- Hf6CN (P-31c): r2SCAN meta-GGA intrinsic resistivity at 300 K 138.5 micro-ohm cm
- Li2AlB2 (R-3m): linear response in PBEsol electron-phonon interaction constant λ 0.68
- WRe3Ru2B9 (P63mc): HSE06 hybrid DFT calculated electronic band gap 0.00 eV
- Sc3Hf3Os4Ir2 (P-3m1): r2SCAN meta-GGA modulus of elasticity in shear 112 GPa, Young modulus 286 GPa
- Cu3VSe4 (P-43m): HSE06 hybrid DFT calculated electronic band gap 1.73 eV
- NaLi2P (sodium lithium phosphide) (Fm-3m): r2SCAN+rVV10 modulus of elasticity in shear 32 GPa, Young modulus 77 GPa
- (001) BeSi5C4N2 surface (P-4m2): r2SCAN meta-GGA surface energy 2.35 J m⁻²
- ordered Ga0.75Al0.25Te0.25Se0.75 (P1): r2SCAN+D4 E_f -0.64 eV atom⁻¹
- Ta2CBi2S2 (R-3m): vdW-DF3-opt2 E_f -0.66 eV atom⁻¹
- Sr-In-Sn compound SrInSn4 (Immm): r2SCAN meta-GGA Fermi velocity (RMS average) 8.71 10⁵ m/s, plasma frequency along the a axis 5.22 eV, plasma frequency for light polarized along b 3.28 eV, plasma frequency along the c axis 5.68 eV
- Mg2ScS3 (magnesium scandium sulfide) (P-3m1), (10-12)-oriented surface: r2SCAN+rVV10 electron work function 2.55 eV
- W2Re6B (tungsten rhenium boride) (P-3m1): r2SCAN meta-GGA magnetization M 0.00 Bohr magnetons per atom
- CaTm5MgS8 (calcium thulium magnesium sulfide) (Immm), (001)-oriented surface: DFT (PBEsol) surface energy 0.65 J m⁻²
- NiMn4O5 (nickel manganese oxide) (I4/m), element: O: harmonic phonons (r2SCAN+U, with PBEsol+U's Born charges) softest zone-centre optic mode frequency (r²SCAN+U, negative when imaginary) 159 cm-1, max. phonon frequency at q = 0 (r2SCAN+U, without NAC) 450 cm-1, r2SCAN+U frequency of the lowest cell-doubling zone-boundary phonon (imaginary modes listed as negative) 107 cm-1, wavenumber of the largest imaginary mode at the r²SCAN+U level (written as negative, 0 if absent) 0 cm-1, highest r2SCAN+U phonon frequency 541 cm-1, mean phonon wavenumber at the r²SCAN+U level 278 cm-1
- Pb3CdTe4 (Pm-3m): r2SCAN+rVV10 E_f -0.44 eV atom⁻¹
- α-PbO2-type GeO2 (Pbcn), temperature: 300, bands: hse06, carriers: electrons, doping: 19: AMSET (r2SCAN's bands fitted to HSE06's, without spin-orbit coupling) AMSET electron drift mobility at T = 300 K 426 cm2/V·s, electron drift mobility along the second-best axis at T = 300 K from AMSET 422 cm2/V·s, POP share of the total electron scattering rate at 300 K (pure crystal) 88 %, inverse electron lifetime due to polar phonons in the impurity-free crystal at 300 K 14.1 per ps, electron mobility at n = 10¹⁹ cm⁻³ and 300 K (AMSET) 214 cm2/V·s, electrical conductivity at an electron concentration of 10¹⁹ cm⁻³ and 300 K (AMSET) 344 S/cm